First-principles data

* InGaSSe (space group R3m, #160): r2SCAN+D4 effective mass of electrons 0.16 m_0
* Tl4In4ICl3Br4 (space group I4mm): DFT (PBE) (remark: doubtful) effective mass of electrons 0.30 m_0